DFT results

DD-PBE0 on HSE06 geometries predicts that Hf on Al's site next to Li on Al's site in wurtzite AlN (P63mc) (charge +1, spin 1, about Cs symmetry, nucleus: Al with 4 N at 1.87 to 1.91 Å, 1.91 Å from the atom with the most spin, mean of 2 alike) has a quadrupole coupling eQVzz/h of ²⁷Al of 6.46 MHz and a net spin on the atom (in its Voronoi cell) of 0.001 electrons.
DD-PBE0 on HSE06 geometries predicts that the Hf–O complex (Hf(Al)–O(i)) in α-Al2O3 (charge 0, spin 1/2, about C1 symmetry, nucleus: Al with 6 O at 1.84 to 2.00 Å, 1.84 Å from the atom with the most spin) (remark: this charge is never the stable one) has a quadrupole coupling eQVzz/h of ²⁷Al of 4.24 MHz and a net spin on the atom (in its Voronoi cell) of -0.009 electrons.